Compound, Case, Functional, Remark, "Arrhenius pre-exponential of the diffusivity as log10(D_0 in cm²/s), q = +1, T = 100–400 °C"
H at an interstitial site in amorphous In-Ga oxide (In:Ga = 1:5 at. ratio), "180-atom cell, configuration 2", r²SCAN + transition-state theory, "a learned potential made the glass; the activation energy is too high, to judge by measurements", -1.7